First-principles data

SnWO5 [Amm2, #38]
functional: DFT (PBEsol)
remark: without LO-TO splitting
highest zone-center phonon frequency: 894 cm-1

hexagonal InFeO3, at a pressure of 6 GPa
functional: DFT (PBEsol)
remark: not the ground state; doubtful; without LO-TO splitting
highest zone-center phonon frequency: 705 cm-1